Calculated properties

r²SCAN gives tetragonal Cr2GdSi2C (#123) a mean atomic volume of 14 Å³/atom.

r2SCAN+U+rVV10 gives Ni(OH)2 (P-3m1) a total magnetic moment per atom of 0.0 μB per atom.

r2SCAN linear response, Monte Carlo gives cubic NiNaH3 (#221) an antiferromagnetic ordering temperature T_N from linear-response exchange parameters of 791 K.

r2SCAN+rVV10 gives Mn3Cu4P3 (Cmcm) a site magnetic moment (max.) of 3.56 μB, a μ_0M of 0.00 T, a magnitude of the spin polarisation of the Fermi-level density of states of 0.0 % and an energy of the lowest non-ferromagnetic order relative to the ferromagnetic state of -231 meV per magnetic atom.

r2SCAN+rVV10 gives cubic Cs2Ge2O3 (#199) a ΔE_f of -1.6 eV/atom.

HSE06 gives tetragonal Be2ZnN2 (#137) a mean atomic volume of 8 Å³/atom.

r²SCAN predicts that rhombohedral Bi2Mn2Ca3Te2 (#166) has a site magnetic moment (max.) of 4.32 μB, a μ_0M of 0.00 T and an energy of the lowest non-ferromagnetic order relative to the ferromagnetic state of -212 meV per magnetic atom.

When Nb2CS2 (MXene) is measured, the band gap is 0 eV (a metal, no gap). HSE06 predicts that 3R-Nb2CS2 has a theoretical energy gap of 0.0 eV.